crystal, symmetry, method, Mo 4d PDOS per atom integrated over occupied states, band center ε_4d − E_VBM of occupied Mo states [eV], P 3p PDOS per atom integrated over occupied states, band center ε_3p − E_VBM of occupied P states [eV], O 2p PDOS per atom integrated over occupied states, band center ε_2p − E_VBM of occupied O states [eV]
Mo3(PO4)4, "P2_1/c, #14", r²SCAN+U, 3.7, -4.19, 1.0, -6.65, 5.0, -4.41